Task: estimate the DFT-r2SCAN result for a Zn atom (neighbours O at 1.93, 1.93, 1.96 and 2.12 Å; nearest metal In at 2.86 Å) in amorphous InGaZnO₄ cooled from the melt at 270 K/ps (undefected host, quenched structure no. 6) (remark: not checked against measurements; a learned potential made the glass).
Answer: initial-state Zn 1s binding-energy shift (relative to its element's mean in the defect-free film) -0.19 eV